DFT results

MoSi2-type Au₂Al(100) surface, d_slab = 8.3 Å by r2SCAN+SOC -> work function 4.56 eV
ordered Cd₀.₆Zn₀.₄S [R3m], P-on-S substitution (site 5 of 5), 5% P doping by HSE -> computed widest gap near the Fermi level 2.298 eV, computed gap between filled and empty levels 0.000 eV
La₃PbC [R3̄m], Bi-on-Pb substitution, 1/7 substitution by HSE -> density of states within about 0.4 eV of the Fermi level 0.452 states/eV per atom
Ti₅CN₄(110) surface [I4/mmm], d_slab = 6.3 Å by r2SCAN+rVV10 -> work function 3.03 eV
ZrS [I4₁md], Ti-on-Zr substitution, 1/18 substitution by HSE -> substitution energy 0.65 eV
Ta2Ge [I4/mcm], Sn substituting for Ge, 12.5% Sn by GGA-PBEsol -> density of states within about 0.4 eV of the Fermi level 0.614 states/eV per atom
Hf3Co4Ge2Si2 [Immm] by PET-OMat-S (machine-learned potential) -> volume 14.3 Å³/atom
Hf2PdAu3 [P4mm], (110) surface, 4.9 Å film by GGA-PBEsol -> surface energy 1.50 J/m2
Sr₄Zn₃Ga [Pmm2], neutral vacancy on the Ga sublattice, supercell size: 32 atoms, reference: pure elements by r²SCAN -> defect formation energy 1.40 eV
LaYZnAl [F4̄3m], neutral vacancy on the La sublattice, 32-atom host supercell by MVS -> density of states within about 0.4 eV of the Fermi level 0.624 states/eV per atom
Zr₄Ta₂SiC₄ [C2/m] by r²SCAN -> mean distance from C to its 6 nearest neighbours 2.332 Å, mean distance from Si to its 6 nearest neighbours 2.489 Å
CoPdCuSn [P3m1], (11-20) surface, 7.8 Å film by GGA-PBEsol -> density of states within about 0.2 eV of the Fermi level 0.692 states/eV per atom, spin polarisation near the Fermi level -34.07 %, largest spin moment on one atom 1.593 μB